DFT results

Q: What does RPBE + Boltzmann transport give for B2 MgAg (remark: the same calculation in r2SCAN missed its lab check)?
A: The phonon-limited resistivity at 295 K is 3.94 μΩ cm, the phonon-limited resistivity at 373 K is 5.04 μΩ cm and the phonon-limited resistivity at 673 K is 9.23 μΩ cm.